According to DFT (LDA), ordered Mg0.5Cd0.5I2 (space group P2/m) (remark: doubtful) has a reciprocal of the direction-averaged inverse hole effective mass of 0.785 m_e.
At the DFT (LDA) level, ordered Ge0.75Si0.25(001) (space group P21/m) (H-terminated 13.0 Å slab) (remark: doubtful: it includes the strain energy of another functional's geometry) shows a surface formation energy with respect to the bulk and H2 molecules of 0.180 J m-2.
At the DFT-PBEsol level, Co4ScLa3Ge2Si2 (space group I4mm) (remark: doubtful: it relaxed to a cell whose proportions differ from the given one's by over 8%) shows a density of states within about 0.4 eV of the Fermi energy of 0.827 states/eV per atom, a Hill shear modulus of 32.61 GPa, a Young's modulus (Voigt–Reuss–Hill average) of 84.62 GPa, an ω_max(Γ) of the simulation cell of 366.2 cm^-1, an enthalpy of mixing ΔH_mix from the P4mm end members La2Co2GeSi and Sc2Co2GeSi of 29.66 meV atom⁻¹ and a ν_VRH of 0.297.
At the DFT-HSE06 level, a neutral vacant Pt site (next to 3 Se and 3 Te) in a sheet of Pt3Se4Te2 (27-atom cell, chemical potentials of the pure elements) (remark: doubtful: it includes the strain energy of another functional's geometry) shows a ΔEf of 3.44 eV.
According to DFT-HSE06, Zn incorporated on the Al sublattice (site 2 of 5) in Al5In2As7 (space group Cm) (substituted fraction x = 1/15) (remark: doubtful: it includes the strain energy of another functional's geometry) has a substitutional energy of 1.57 eV.
At the DFT-r2SCAN level, CrNb4N5(110) (space group I4/m) (9.7 Å thick film) shows a net spin moment of 0.31 Bohr magnetons per atom.
At the r²SCAN+D3(BJ) level, Te incorporated on the Ta sublattice in 2H-TaSe2 (substituted fraction x = 1/8) (remark: doubtful: the cells may differ in a second way, such as a distortion that only some of them made, so their differences needn't come from the stated change) shows a density of states within about 0.4 eV of the Fermi energy of 0.504 states/eV per atom.
According to DFT-r2SCAN, Ir2Sc3Mg (space group P4/mmm) has an a of 3.128 angstrom and a c of 11.85 angstrom.
According to DFT-PBEsol, Co incorporated on the Ti sublattice in rock-salt TiC (substituted fraction x = 1/16) has a substitutional energy of 4.20 eV.
According to DFT-HSE06, Cu2AgLiBa2As4 (space group P-4m2) has a calculated band gap of 0.00 eV.
At the rVV10 level, a sheet of Mo2SSe2Te (space group Cm) (3 layers) shows a cleavage energy Ecl of 0.51 J m-2.
At the PET-MAD-S 1.6 (machine-learned potential) level, ordered Ta0.5Nb0.5W3(010) (space group Imm2) (11.2 Å thick film) shows a surface energy γ of 3.25 J m-2.